DFT results

clean AlN(10$\bar{1}$0) slab, surface N atom (bonded to 3 Al, and to C of the adsorbate; level with the adsorbate-free surface's top heavy atom; one of 2 alike) beside reacted hexafluoroacetylacetone (enol) (split into C5H2F5O2 (on Al and N) and F (on Al)), coverage 1.08 per nm² by r2SCAN on r2SCAN+rVV10 geometries (remark: other products may be lower) => initial-state Bader charge of N (no core hole) -1.89 e, final-state Bader charge of N, including the core-hole charge -1.52 e, difference between the highest and lowest initial-state N 1s shifts of like atoms 0.12 eV
zinc-blende InAs (space group F-43m), H on As's site, neutral, H relaxed off the site, like an interstitial beside a vacancy, 1e20 defects/cm³ by r2SCAN + T-matrix and Boltzmann transport (remark: this method missed its lab check; the host's gap nearly or wholly closes in this functional) => k$_{L}$ (T = 300 K, boundary scattering length 20 nm) 2.26 W m⁻¹ K⁻¹, k$_{L}$ (T = 300 K, boundary scattering length 100 nm) 3.79 W m⁻¹ K⁻¹, k$_{L}$ (T = 300 K, boundary scattering length 1000 nm) 6.22 W m⁻¹ K⁻¹
amorphous In-Ga oxide (In:Ga = 1:5), O atom (bonded to 3 Ga; 3.76 Å from the defect) at interstitial H (charge +1; as a hydroxyl; nearest metals Ga at 2.5 Å, Ga at 2.6 Å, In at 2.7 Å, Ga at 3.2 Å and Ga at 3.4 Å) by r2SCAN meta-GGA (remark: such values missed their lab check; a learned potential made the glass; includes a lasting rearrangement of the glass) => ¹⁷O quadrupolar coupling constant C_Q 5.16 MHz, quadrupole asymmetry parameter η 0.59
Si$_{0.5}$Ge$_{0.5}$(100)(2×1) surface with one chlorine atom bonded to each end of every dimer, surface Si atom (bonded to Si and 2 Ge, and to In of the adsorbate; 1.9 Å below the adsorbate-free surface's top heavy atom) beside reacted InMe3 (split into CH3ClIn (with Cl from the slab, on Si) and C2H6 (with no bond to the surface)), coverage 0.82 per nm² by r2SCAN+rVV10 (remark: one random arrangement of the alloy; other products may be lower) => Si–Si bond length 2.37 angstrom, d$_{min}$(Si–Ge) 2.41 angstrom, maximum Si–Ge bond length 2.46 angstrom, d(Si–In_ads) 2.62 angstrom
ditungsten carbide (W$_{2}$C) (space group P$\bar{3}$1m), N hopping between interstitial positions, at rest N takes a site of C and pushes that atom out, in the fastest direction, within the (001) plane, under 1 bar each of NH3 and H2, as if the solution stayed dilute and no compound formed by r2SCAN + harmonic transition-state theory (remark: not checked against measurements; the lowest interstitial has a host atom off its site, which may take a high barrier to reach; in the undisturbed crystal it would dissolve less, bind to vacancies more strongly and perhaps move faster; one saddle of the network is mostly a move of host atoms, with an assumed prefactor; reaching this path from the most stable site may cost more) => base-10 logarithm of the permeability in atoms per meter per second at 100 °C -12.2, base-10 logarithm of the permeability in atoms per meter per second at 400 °C 3.5, base-10 logarithm of the permeability in atoms per meter per second at 800 °C 10.9
atomic I adsorbed on Ni/Si-terminated NiSi(111) precovered with 1.9 acac per nm², 1.54 nm² cell, acac: acetylacetonate by r2SCAN+rVV10//rev-vdW-DF2 (remark: the same calculation in rev-vdW-DF2 missed its lab check on clean surfaces) => binding energy to the surface (negative if bound) -2.92 eV
ZrO$_{2}$ in the monoclinic P21/c phase with cation-site fractions of 3.12% Y and 3.12% Gd and a compensating O-site vacancy fraction of 1.56%, stress-free, one quasi-random Zr30YGdO63 cell by r2SCAN+rVV10 (remark: not checked against measurements) => mean high-frequency relative permittivity 4.79
amorphous gallium-zinc oxide (1:2 Ga:Zn), O atom (of a hydroxyl; neighbours Ga at 1.90 Å (which has 4 O), Ga at 2.24 Å (5 O), Zn at 2.28 Å (4 O); H at 0.979 Å; 0.98 Å from the defect) at interstitial H (charge +1; as a hydroxyl; nearest metals Ga at 2.4 Å, Zn at 2.5 Å, Zn at 2.5 Å, Zn at 2.7 Å and Zn at 2.7 Å) by HSE06 ΔSCF on r2SCAN geometries (remark: a learned potential made the glass; includes a lasting rearrangement of the glass; without the cell's charged background, about 0.2 eV higher per unit of positive charge) => XPS chemical shift ΔE$_{b}$ of the O 1s level relative to its mean in the defect-free film 1.39 eV
dissociation step *W(CH$_{3}$)$_{2}$(CH) → *W(CH$_{3}$)(CH) + *CH$_{3}$ on the (110) facet of W by harmonic transition-state theory on RPBE//rev-vdW-DF2 (remark: an earlier saddle may be higher) => log10 of the forward rate constant in s⁻¹ at 200 °C 6.3, log10 of the forward rate constant in s⁻¹ at 300 °C 7.4, log10 of the forward rate constant in s⁻¹ at 400 °C 8.2, log₁₀(k_−1/s⁻¹), reverse step, per site with θ = 1 for each reacting adsorbate, T = 300 °C 7.6
Ti-site-substituted PbTiO$_{3}$ in the perovskite structure (1 Zr per 8 f.u.), stress-free, space group P4mm by DD-PBE0 on r2SCAN+rVV10 geometries (remark: not checked against measurements; functionals give different forms of the perovskite cell) => computed E$_{g}$ 2.86 eV
copper (Cu) (space group Fm$\bar{3}$m), Ta-Ta pair (Ta on Cu's site), 108-site supercell, 2.68 Å apart, on lattice sites 2.53 Å apart, sharing 4 host neighbours by PBEsol on rescaled r2SCAN geometries (remark: the same calculation in r2SCAN missed its lab check on indium's pairs in Cu and Ag; the interaction reaches far, so further shells and periodic images may matter) => binding energy (positive for attraction) 0.173 eV
NbSi2 (space group P6222), K on Si's site by optB86b-vdW on r2SCAN geometries (remark: not checked against measurements) => solution energy of K relative to bulk K and bulk Si 5.89 eV
amorphous 1:4:1 indium-gallium-zinc oxide, metal atom (of those within 4 Å) whose 1s level changes most at an O vacancy (charge +2) by HSE06 ΔSCF on r2SCAN geometries (remark: not checked against measurements; a learned potential made the glass; without the cell's charged background, about 0.2 eV higher per unit of positive charge; some sites include a lasting rearrangement of the glass) => site-averaged In 3d CLS (5 In sites, site BE minus mean In BE in the defect-free film) 0.34 eV, minimum In 3d core-level binding-energy shift over 5 In sites (relative to the In mean in the defect-free film) -0.08 eV, ΔBE(In 3d) relative to the In mean in the defect-free film (max of 5 In sites) 0.78 eV
H elimination from adsorbed SiH$_{4}$ to adsorbed SiH$_{3}$ on Si-terminated PtSi(011) (lattice axes b < a < c) carrying 10.1 F/nm², 1.58 nm² cell by harmonic transition-state theory on rev-vdW-DF2 (remark: this method missed its lab check on clean surfaces' barriers; the surface itself rearranges; the layer rearranges into a lower form than its reference; an adsorbed state may be short-lived; it may split as it lands; the layer has a lower arrangement that the search missed; counts from the reactant's rearranged layer; the top may be too high, as its layer is in a higher form than the reactant's; may include a further rebuilding of the surface; the barrier may be too low, as DFT didn't follow the whole path) => log10 of the forward rate constant in s⁻¹ at 200 °C 1.2, log10 of the forward rate constant in s⁻¹ at 300 °C 2.7, log10 of the forward rate constant in s⁻¹ at 400 °C 3.8
surface reaction AlH(CH$_{3}$)$_{2}$(ads) → AlH(CH$_{3}$)(ads) + CH$_{3}$(ads) on Al/Rh-terminated RhAl(110) with preadsorbed Rh at a coverage of 15.8 nm⁻², 1.01 nm² cell by r2SCAN+rVV10//rev-vdW-DF2 (remark: the same calculation in rev-vdW-DF2 missed its lab check on clean surfaces' barriers; a bond is so stretched that an adsorbate may be little more than its pieces; a pose with a barely broken bond is lower; an adsorbed state may be short-lived; it may split as it lands; the barrier may be far too high, as the top wasn't joined to the reactant; no saddle, as the path falls straight to the products) => energy of the highest point on the proposed path relative to the adsorbed reactant 0.29 eV
single W atom adsorbed at a close-packed step of Ir(100) by transition-state theory on RPBE with r2SCAN+rVV10's prefactor (remark: the same calculation in r2SCAN+rVV10 missed its lab check on barriers; the adatom is metastable, as it's lower once it enters or rearranges the surface) => rate constant k(25 °C) per path for descent of the step by hopping 7.1e-21 s⁻¹, rate constant k(100 °C) per path for descent of the step by hopping 2.5e-14 s⁻¹, rate constant k(250 °C) per path for descent of the step by hopping 7.2e-07 s⁻¹, rate constant k(400 °C) per path for descent of the step by hopping 0.0099 s⁻¹
titanium disilicide (TiSi$_{2}$) (space group Fddd), free-standing 0.87 nm thick (111) film, with a the shortest axis and c the longest, 14 atomic layers, both faces Si-terminated and cut 0.28 Å above the next Si layer, with 4.4 H atoms/nm² adsorbed in an ordered layer on the top face, 300 K, current along [1-10] by r2SCAN meta-GGA (remark: not checked against measurements) => Sharvin conductance per width G$_{Sh}$/W at a Fermi-level offset of -0.2 eV 3.93 G₀/nm, Sharvin conductance per width G$_{Sh}$/W at a Fermi-level offset of -0.1 eV 3.89 G₀/nm, Sharvin conductance per width G$_{Sh}$/W at a Fermi-level offset of +0.1 eV 3.49 G₀/nm, Sharvin conductance per width G$_{Sh}$/W at a Fermi-level offset of +0.2 eV 2.96 G₀/nm
HfO$_{2}$($\bar{1}$11) (monoclinic, hydroxylated, 2.3 terminal OH nm⁻² + 2.3 bridging OH nm⁻²), Cl atom (in Cl4W; bonded to W, and to Hf of the surface; Cl-W 2.64 Å, Cl-surface Hf 2.59 Å) of the adsorbed product of the step O-H* + WCl5 → O-WCl4* + HCl, coverage 0.76 per nm² by HSE06 ΔSCF on r2SCAN+rVV10 geometries (remark: its lab check passed, but had no case like this; the product may have lower forms) => Cl 2p3/2 core-level binding energy (CLBE, from the surface's pre-adsorption vacuum level, aligned to one measured peak) 203.69 eV
isolated Ag(ads) at step B (triangular microfacet) of Al(111) by RPBE (remark: the same calculation in r2SCAN+rVV10 missed its lab check on metal adatoms) => E$_{ads}$ at the step foot (vs. free atom, negative = bound) -2.213 eV
amorphous Ga-Zn oxide (Ga:Zn = 2:1), O atom (bonded to 2 Ga and 1 Zn at 1.82 to 2.01 Å), defect-free, quenched sample 4 by LAK on r2SCAN geometries (remark: such values missed their lab check; a learned potential made the glass) => ¹⁷O quadrupolar coupling constant C_Q 4.88 MHz
Si$_{4}$O$_{5}$N$_{2}$ on (001)-oriented Si, Si atom (bonded to 4 Si at 2.31 to 2.35 Å; 2.8 Å from the defect's centre; 5.1 Å into the Si from the interface) at interstitial H (charge +1; 5.4 Å into the Si from the interface) in a stack by HSE06 ΔSCF (remark: atoms' shifts narrowly missed their lab check; one small model of the interface; the frozen core made Si's shifts 12% too large in test molecules) => XPS binding-energy shift of Si 2p from the same atom's defect-free value 0.43 eV
Ge(100)-(2×1), with one SH and one H on each dimer, and every SH on the same side of the row, surface S atom (bonded to H and Ge, and to Zn of the adsorbate; 0.2 Å below the adsorbate-free surface's top heavy atom) beside the adsorbed product of the step S-H* + ZnEt2 → S-ZnEt* + C2H6, coverage 0.78 per nm² by HSE06 ΔSCF on r2SCAN+rVV10 geometries (remark: its lab check passed, but had no case like this; the product may have lower forms) => S 2p3/2 core-level binding energy (CLBE, from the surface's pre-adsorption vacuum level, aligned to one measured peak) 167.67 eV
Si vacancy defect near the (001) Si/Al$_{2}$O$_{3}$ interface, 3.0 Å into the Si from interface 2, the lower (001) face of Si against Al2O3, at a site bonded to 4 Si by HISS (remark: one site in one model; one charge is only metastable; includes a wider rearrangement of the stack; not converged with the cell's size; an unsure charge correction; the same calculation in HSE06 missed its lab check) => defect level (-2/-4) above E$_{V}$ of silicon 1.55 eV, defect level (-3/-4) above E$_{V}$ of silicon 1.47 eV
Mg3CdTe4 (space group P-43m), In on Cd's site, an ordered alloy by r2SCAN+rVV10 (remark: this charge state isn't settled) => r$_{min}$(In–Te), charge state q = +1 2.80 angstrom, Δr(In) from the lattice site, q = +1 0.00 angstrom, r$_{min}$(In–Te), charge state q = 0 2.97 angstrom, Δr(In) from the lattice site, q = 0 0.02 angstrom, r$_{min}$(In–Te), charge state q = -1 3.00 angstrom, Δr(In) from the lattice site, q = -1 1.87 angstrom
α-alumina (space group R$\bar{3}$c), H–Hf complex ($\mathrm{H_{i}}$–$\mathrm{Hf_{Al}}$), charge -1, spin 1/2, about C1 symmetry, nucleus: Al with 6 O at 1.84 to 2.00 Å, 3.45 Å from the atom with the most spin by PBEsol on HSE06 geometries (remark: the isotropic part lacks core polarization) => isotropic component of the aluminum-27 hyperfine interaction 36.0 MHz, b(²⁷Al) = (A$_{∥}$ − A$_{iso}$)/2 0.63 MHz
Pt(111) with adsorbed CHCHCHCHCO by rev-vdW-DF2 => smallest bond length between C of the adsorbate and Pt of the surface 2.00 angstrom, longest carbon-carbon bond length in the adsorbate 1.50 angstrom, adsorbate C–O bond length 1.20 angstrom
IGZO (InGaZnO$_{4}$) (space group P2/m), vacancy on the O sublattice ($\mathrm{V_{O}}$), Ga and Zn ordered in rows, charge +1, spin 1/2, on the O site with 3 In and 1 Zn at a mean 2.12 Å, about Cs symmetry, nucleus: O with 1 Ga at 1.99 Å and 3 In at 2.18 to 2.23 Å, 2.18 Å from the atom with the most spin, mean of 2 alike by HSE06 hybrid DFT (remark: this charge is never the stable one) => local p-channel spin population (PAW-sphere projection) 0.040 electrons
(111) facet of In$_{2}$O$_{3}$ in the bixbyite structure, hydroxylated to 3.4 bridging OH per nm², W atom (in F5W; bonded to 5 F, and to O of the surface) of the adsorbed product of the step O-H* + WF6 → O-WF5* + HF, coverage 0.56 per nm² by HSE06 ΔSCF on r2SCAN+rVV10 geometries (remark: its lab check passed, but had no case like this; its calibration, in a metal, may not carry over; the product may have lower forms; less sure, as electrons probably drifted into a level that the hole pulls down; functionals disagree widely; less sure for a transition metal in a compound) => W 4f7/2 core-level binding energy (CLBE, from the surface's pre-adsorption vacuum level, aligned to one measured peak) 41.94 eV
addition channel of the gas-phase WOCl$_{4}$ + HBr reaction leading to W(OH)BrCl$_{4}$ by ωB97X-D3(BJ) => H···Br separation in the product after cleavage of this bond 2.76 angstrom, Mayer bond order of the broken H-Br bond in the product 0.00, interatomic distance R(W-Br) of the newly created bond in the product 2.49 angstrom, W-Br Mayer BO (bond formed, product) 1.00, interatomic distance R(H-O) of the newly created bond in the product 0.97 angstrom, H-O Mayer BO (bond formed, product) 0.91
amorphous 1:3:6 indium-gallium-zinc oxide, O atom (neighbours Ga at 1.81 Å (which has 4 O), Zn at 1.92 Å (4 O), Zn at 1.97 Å (4 O)), defect-free, quenched sample 8, 1 eV broadening, energy scale calibrated to ZnO's measured peak by r2SCAN with a full core hole (remark: not checked against measurements; a learned potential made the glass) => O K-edge XAS peak cross-section (1st of 4 peaks) 0.98 Mb, cross section at the 2nd of 4 maxima in the O K-edge NEXAFS 1.14 Mb, O K-edge absorption cross section at the 3rd of 4 peaks 0.40 Mb, peak absorption cross section σ$_{peak}$ at the oxygen K edge (4th peak out of 4) 0.40 Mb
O_i near the a-La$_{2}$O$_{3}$/a-SiO$_{2}$ interface, 4.4 Å into the amorphous La2O3 from interface 1, bonded to 2 La + 1 Si at charge +2, bonded to 2 La + 1 Si at charge -2 by TASK (remark: one site in one model; a metastable level in HSE06; includes a wider rearrangement of the stack; the defect moves or rebonds away from this site; its depth differs with its charge; the same calculation in HSE06 missed its lab check) => -1/-2 CTL referenced to the VBM of amorphous La$_{2}$O$_{3}$ 0.46 eV
InSb (F-43m) with Zn on 6.25% of the In sites (9.0×10²⁰ cm⁻³), periodic array of neutral dopants, at the undoped r2SCAN+rVV10 lattice, no spin-orbit coupling by LAK on r2SCAN geometries (remark: not checked against measurements) => folding-corrected band slope dE/dk at the Fermi surface relative to the undoped band's 1, band-unfolding weight on the Fermi surface 96 %, relative Zn weight in the band's Fermi-surface states 2.1 %, band weight on replaced host atom (undoped, at FS) 1.4 %